First-principles data

| Formula | Case | Theory | Zn–N(amine) Wiberg bond index | Bond order (Wiberg) between Zn and the ligand alcohol OH | Minimum Zn–water Wiberg bond order | Largest Zn–O(water) Wiberg bond index |
|---|---|---|---|---|---|---|
| aqueous [Zn(C6H15NO3)(H2O)2]²⁺ | distorted octahedral, singlet, ligand bound by 3 alcohol OH and 1 amine N, protonated at coordinated alcohol O ×3; ligand, in any protonation state: triethanolamine | ωB97M-V/SMD//B3LYP-D4 with no outer waters | 0.14 | 0.10 | 0.11 | 0.13 |